Simulation summary

With RPBE//rev-vdW-DF2, we obtain for the reaction Cu(P(CH3)3)(acac)* → Cu(CH3C(O)CHC(CH2)O)(P(CH3)3)* + H* on Al-terminated θ-CuAl2(001) (acac: acetylacetonate) (remark: a reactant or product has no intact minimum) an ETS − E(gas-phase reactant) of 0.01 eV.
With r2SCAN-D4//ωB97X-D3(BJ), we obtain for the product complex of the gas-phase ligand exchange Pt(acac)2 + AlH3 → PtH(acac) + AlH2(acac) (singlet; acac: acetylacetonate) (remark: not checked against measurements) a 298 K enthalpy referenced to the isolated reactants of -203.6 kJ/mol.
Calculations on hydrogen outdiffusion at the copper (100) surface (1.7 H atoms/nm², from its most stable site up to 2.15 Å deep to that on the surface) with rev-vdW-DF2 yield an effective barrier for the overall process, ZPE not included of 0.30 eV, a ΔZPE‡ of 0.02 eV and a ν0(300 °C) of 7.4e+12 s⁻¹.
Calculations on a shorted SrIrO₃(001)/KNbO₃(001)/SrIrO₃(001) MFM stack (tetragonal P4mm ferroelectric, SrO electrode termination) (17 cation planes thick, ending in NbO2, cubic perovskite SrIrO3 strained to fit the film, abrupt single-domain model, planes counted from the interface that the polarization points away from) with r2SCAN+rVV10 (remark: not checked against measurements) yield a polar cation–anion offset (out of plane, cation plane no. 7) of 0.12 angstrom, a polar cation–anion offset (out of plane, cation plane no. 8) of 0.07 angstrom, a polar cation–anion offset (out of plane, cation plane no. 9) of 0.12 angstrom, a polar cation–anion offset (out of plane, cation plane no. 10) of 0.07 angstrom, a polar cation–anion offset (out of plane, cation plane no. 11) of 0.11 angstrom and a polar cation–anion offset (out of plane, cation plane no. 12) of 0.06 angstrom.